We ran PBEsol on the (110) surface of HfTa2Mn3 (space group P4/mmm) (8.6 Å film) (remark: doubtful) and found that its mean density of states in a window of roughly ±0.2 eV centred on EF is 0.925 states/eV per atom. We ran r2SCAN+SOC on the tetragonal Hf3MoRu2(110) surface (space group P4/mmm) (11.4-Å-thick slab) and found that its mean density of states in a window of roughly ±0.2 eV centred on EF is 0.904 states/eV per atom.